First-principles data

amorphous InGaZnO<sub>4</sub> quenched at 3 K/ps, Zn atom (neighbours O at 1.91, 2.00 and 2.03 Å; nearest metal Zn at 2.90 Å; 2.0 Å from the defect) at an O vacancy (charge +1; the missing O was bonded to 2 Ga and 2 Zn; nearest metals Ga at 1.8 Å, Zn at 2.0 Å, Zn at 2.3 Å, Ga at 2.4 Å and Ga at 3.6 Å) by LAK on r2SCAN geometries (remark: a learned potential made the glass; this form is never the stable one in HSE06) -> local s spin magnetization inside the PAW sphere 0.016 electrons, p-orbital spin population in the atom's PAW sphere 0.028 electrons, local d spin magnetization in the PAW sphere 0.019 electrons
amorphous In2O3, In atom (neighbours O at 2.04, 2.05, 2.07 and 2.14 Å; nearest metal In at 3.38 Å; 2.38 Å from the defect) at an O vacancy (charge +1; the missing O was bonded to 4 In; nearest metals In at 2.0 Å, In at 2.3 Å, In at 2.4 Å, In at 2.8 Å and In at 4.0 Å) by LAK on r2SCAN geometries (remark: a learned potential made the glass; it may ionize in a larger cell; this form is never the stable one in HSE06) -> local s spin magnetization inside the PAW sphere 0.002 electrons, p-orbital spin population in the atom's PAW sphere 0.000 electrons, local d spin magnetization in the PAW sphere 0.003 electrons
amorphous Ga-Zn-O with Ga:Zn = 2:1, O atom (neighbours Ga at 1.82 Å (which has 3 O), Zn at 1.96 Å (4 O), Zn at 2.15 Å (4 O), Zn at 2.26 Å (4 O); 2.37 Å from the defect) at an O vacancy (charge +1; the missing O was bonded to 2 Ga and 1 Zn; nearest metals Ga at 1.7 Å, Ga at 1.8 Å, Zn at 2.2 Å, Zn at 3.0 Å and Ga at 3.0 Å) by HSE06 on r2SCAN geometries (remark: a learned potential made the glass; this form is never the stable one in HSE06) -> local s spin magnetization inside the PAW sphere 0.005 electrons, p-orbital spin population in the atom's PAW sphere 0.050 electrons
a-InGaZnO (In:Ga:Zn = 1:3:6), Ga atom (neighbours O at 1.78, 1.80 and 1.86 Å; nearest metal Zn at 2.88 Å; 1.83 Å from the defect) at an O vacancy (charge +1; the missing O was bonded to 1 Ga and 3 Zn; nearest metals Ga at 1.8 Å, Zn at 1.9 Å, Zn at 2.1 Å, Zn at 2.6 Å and Ga at 3.1 Å) by DFT-r2SCAN (remark: a learned potential made the glass; this form is never the stable one in HSE06) -> local s spin magnetization inside the PAW sphere 0.030 electrons, p-orbital spin population in the atom's PAW sphere 0.049 electrons, local d spin magnetization in the PAW sphere 0.021 electrons
a-InGaZnO (In:Ga:Zn = 1:1:2), Zn atom (neighbours O at 1.90, 1.91 and 2.01 Å; nearest metal Ga at 2.84 Å; 1.97 Å from the defect) at an O vacancy (charge +1; the missing O was bonded to 1 Ga and 2 Zn; nearest metals Ga at 1.8 Å, Zn at 2.0 Å, Zn at 2.4 Å, Zn at 3.5 Å and Zn at 3.7 Å) by LAK on r2SCAN geometries (remark: a learned potential made the glass; this form is never the stable one in HSE06) -> local s spin magnetization inside the PAW sphere 0.015 electrons, p-orbital spin population in the atom's PAW sphere 0.031 electrons, local d spin magnetization in the PAW sphere 0.021 electrons
amorphous In-Ga oxide (In:Ga = 1:2), In atom (neighbours O at 2.07, 2.09, 2.11, 2.18 and 2.25 Å; nearest metal Ga at 3.08 Å; 4.05 Å from the defect) at an O vacancy (charge +1; the missing O was bonded to 1 In and 3 Ga; nearest metals In at 2.0 Å, Ga at 2.1 Å, Ga at 2.2 Å, Ga at 2.4 Å and Ga at 3.1 Å) by LAK on r2SCAN geometries (remark: a learned potential made the glass; this form is never the stable one in HSE06) -> local s spin magnetization inside the PAW sphere 0.002 electrons, p-orbital spin population in the atom's PAW sphere 0.000 electrons, local d spin magnetization in the PAW sphere 0.000 electrons
amorphous In-Ga-Zn oxide (In:Ga:Zn = 1:2:1), O atom (neighbours Ga at 1.84 Å (which has 3 O), Zn at 1.91 Å (4 O), Zn at 1.92 Å (4 O); 3.19 Å from the defect) at an O vacancy (charge +1; the missing O was bonded to 1 In and 2 Ga; nearest metals Ga at 1.7 Å, In at 2.7 Å, Ga at 2.9 Å, Ga at 3.0 Å and Zn at 3.1 Å) by LAK on r2SCAN geometries (remark: a learned potential made the glass; this form is never the stable one in HSE06) -> local s spin magnetization inside the PAW sphere 0.005 electrons, p-orbital spin population in the atom's PAW sphere 0.052 electrons
amorphous In-Zn-O with In:Zn = 1:2, O atom (neighbours Zn at 1.91 Å (which has 4 O), Zn at 1.95 Å (3 O), Zn at 1.97 Å (4 O), Zn at 2.11 Å (4 O); 2.5 Å from the defect) at an O vacancy holding two H (charge +1; as two H on metals; the missing O was bonded to 1 In and 3 Zn; nearest metals Zn at 1.7 Å, In at 1.9 Å, Zn at 2.2 Å, Zn at 2.7 Å and In at 3.2 Å) by HSE06 on r2SCAN geometries (remark: a learned potential made the glass; this form is never the stable one in HSE06) -> local s spin magnetization inside the PAW sphere 0.003 electrons, p-orbital spin population in the atom's PAW sphere 0.078 electrons
amorphous-phase Ga<sub>2</sub>O<sub>3</sub>, Ga atom (neighbours O at 1.82, 1.90, 1.92 and 1.96 Å; H at 1.75 Å; nearest metal Ga at 2.86 Å; 1.75 Å from the defect) at interstitial H (charge 0; as H on metal; nearest metals Ga at 1.8 Å, Ga at 2.2 Å, Ga at 2.6 Å, Ga at 2.8 Å and Ga at 3.4 Å) by DFT-r2SCAN (remark: a learned potential made the glass; this form is never the stable one in HSE06) -> local s spin magnetization inside the PAW sphere -0.010 electrons, p-orbital spin population in the atom's PAW sphere 0.008 electrons, local d spin magnetization in the PAW sphere 0.026 electrons
amorphous In-Zn-O with In:Zn = 5:1, O atom (neighbours Zn at 2.03 Å (which has 4 O), In at 2.10 Å (5 O), In at 2.13 Å (6 O), Zn at 2.19 Å (5 O); H at 2.18 Å; 2.18 Å from the defect) at interstitial H (charge 0; as H on metal; nearest metals Zn at 1.9 Å, Zn at 2.8 Å, Zn at 3.0 Å, In at 3.0 Å and In at 3.1 Å) by LAK on r2SCAN geometries (remark: a learned potential made the glass; this form is never the stable one in HSE06) -> local s spin magnetization inside the PAW sphere 0.010 electrons, p-orbital spin population in the atom's PAW sphere 0.130 electrons
a-InGaZnO (In:Ga:Zn = 3:2:1), O atom (neighbours Zn at 2.01 Å (which has 4 O), In at 2.14 Å (6 O), In at 2.16 Å (5 O), Ga at 2.32 Å (4 O); 2.41 Å from the defect) at an O vacancy (charge +1; the missing O was bonded to 1 In, 1 Ga and 2 Zn; nearest metals Ga at 1.9 Å, Zn at 2.2 Å, Zn at 2.2 Å, In at 2.4 Å and In at 3.5 Å) by LAK on r2SCAN geometries (remark: a learned potential made the glass; it may ionize in a larger cell; this form is never the stable one in HSE06) -> local s spin magnetization inside the PAW sphere 0.009 electrons, p-orbital spin population in the atom's PAW sphere 0.085 electrons
amorphous Ga-Zn oxide (Ga:Zn = 5:1), O atom (neighbours Ga at 1.81 Å (which has 4 O), Ga at 1.82 Å (4 O); 2.23 Å from the defect) at an O vacancy (charge +1; the missing O was bonded to 3 Ga; nearest metals Ga at 1.8 Å, Ga at 1.9 Å, Ga at 2.9 Å, Zn at 3.7 Å and Ga at 3.7 Å) by LAK on r2SCAN geometries (remark: a learned potential made the glass; this form is never the stable one in HSE06) -> local s spin magnetization inside the PAW sphere 0.014 electrons, p-orbital spin population in the atom's PAW sphere 0.045 electrons
a-InGaZnO (In:Ga:Zn = 5:1:6), Zn atom (neighbours O at 1.91, 1.91 and 2.05 Å; nearest metal Zn at 2.87 Å; 1.92 Å from the defect) with the most spin in its sphere at an O vacancy (charge +1; the missing O was bonded to 1 In and 2 Zn; nearest metals Zn at 1.9 Å, Zn at 1.9 Å, In at 2.3 Å, Zn at 2.8 Å and Zn at 3.1 Å) by DFT-r2SCAN (remark: a learned potential made the glass; it may ionize in a larger cell; this form is never the stable one in HSE06) -> local s spin magnetization inside the PAW sphere 0.034 electrons, p-orbital spin population in the atom's PAW sphere 0.039 electrons, local d spin magnetization in the PAW sphere 0.012 electrons
a-InGaZnO (In:Ga:Zn = 1:3:2), O atom (neighbours Ga at 1.82 Å (which has 3 O), In at 2.08 Å (5 O), In at 2.14 Å (6 O); 3.2 Å from the defect) at an O vacancy holding one H (charge 0; as H on metal; the missing O was bonded to 1 In, 1 Ga and 1 Zn; nearest metals Zn at 1.8 Å, Ga at 1.8 Å, In at 2.5 Å, Ga at 3.1 Å and Zn at 3.2 Å) by LAK on r2SCAN geometries (remark: a learned potential made the glass; this form is never the stable one in HSE06) -> local s spin magnetization inside the PAW sphere 0.005 electrons, p-orbital spin population in the atom's PAW sphere 0.048 electrons
amorphous Ga-Zn-O with Ga:Zn = 1:1, Ga atom (neighbours O at 1.83, 1.84, 1.85 and 1.89 Å; nearest metal Zn at 3.00 Å; 3.2 Å from the defect) at interstitial H (charge 0; as H on metal; nearest metals Zn at 1.7 Å, Zn at 1.8 Å, Ga at 3.2 Å, Ga at 3.3 Å and Ga at 3.3 Å) by DFT-r2SCAN (remark: a learned potential made the glass; the structure isn't a minimum in HSE06; this form is never the stable one in HSE06) -> local s spin magnetization inside the PAW sphere -0.001 electrons, p-orbital spin population in the atom's PAW sphere -0.002 electrons, local d spin magnetization in the PAW sphere 0.002 electrons